amorphous 43.4Al₂O₃-45TiO₂-11.6Sc₂O₃ (mol%) by r²SCAN with HSE06's shift (remark: a learned potential made the glass) -> calculated Tauc gap energy E_T 4.33 eV, index of refraction at 633 nm 1.965
a-Hf₀.₅₄La₀.₄₆O₁.₀₁₈N₀.₅₀₁ by r²SCAN with HSE06's shift (remark: a learned potential made the glass) -> calculated Tauc gap energy E_T 3.40 eV, index of refraction at 633 nm 2.277